Compound, Symmetry, System, Theory, Result
Ga2GeSe2, P3m1, -, r2SCAN+rVV10, D_calc 5.06 g/cm^3; signed distance to the hull of all other phases (positive above) 9 meV/atom; cohesive energy 3.64 eV/atom
CsLi3I4, Cmcm, -, r2SCAN meta-GGA, E_form -1.44 eV/atom
CsHfReN4, P-3, -, r2SCAN+rVV10, volume per atom 20.1 Å³ per atom
BeS, Cc, -, r2SCAN meta-GGA, volume per atom 15.3 Å³ per atom
PtSi15O32, C2/m, -, r2SCAN0, E_form -2.80 eV/atom
PdSnIrSbS2, Pca21, -, r2SCAN+rVV10, D_calc 8.84 g/cm^3; signed distance to the hull of all other phases (positive above) 28 meV/atom; cohesive energy 4.63 eV/atom
In4Sb2Te3, Imm2, -, r2SCAN+rVV10, D_calc 5.59 g/cm^3; signed distance to the hull of all other phases (positive above) 26 meV/atom; cohesive energy 2.94 eV/atom
TiTa3Si2, Cmmm, (201) surface, r2SCAN meta-GGA, specific surface energy 2.71 J/m²
Zr2Ta2C3, C2/m, (31-1) surface, r2SCAN meta-GGA, WF 3.79 eV
CoZn3, Pm-3m, (111) surface, r2SCAN+rVV10, specific surface energy 1.35 J/m²
PbCdBr4, P2/c, (20-1) surface, r2SCAN+rVV10, specific surface energy 0.31 J/m²
Hf20C16Sb8I, P-3m1, -, r2SCAN+rVV10, E_form -0.91 eV/atom